## NaCa12Sn4SbTe18 (Cm)
DFT-r2SCAN results
bulk modulus B0: 36 GPa

## ZrIrPt2 (P4/mmm, #123)
DFT-PBEsol results
bulk modulus B0: 267 GPa

## 6H-SiC, (11-20)-oriented surface
DFT-r2SCAN results
ionization energy: 5.6 eV
experiment: SiC (phase not stated): ionisation energy 6.46 eV (p-type; sum of electron affinity and band gap)

## TaMoO5 (C2/c, #15)
r2SCAN+U results
calculated bandgap energy: 1.3 eV

## VAs (P6_3/mmc, #194)
r2SCAN+rVV10 results
bulk modulus B0: 112 GPa

## AlSbO4 (I41md)
r2SCAN+rVV10 results
density: 5.80 g/cm³
E_hull (compound itself excluded from the hull): -110 meV/atom
crystal binding energy relative to isolated atoms: 5.37 eV atom⁻¹

## BaBi2O6 (P-31m, #162)
an optimally tuned hybrid (PBE-based, with a spin-orbit correction) results
calculated difference between the minimum direct gap and the fundamental gap with the optimally tuned hybrid functional: 0.03 eV

## Co2NiSb3 (P6_3/mcm, #193)
DFT-r2SCAN results
remark: the magnetic order is undecided
net spin moment: 0.0 μB per atom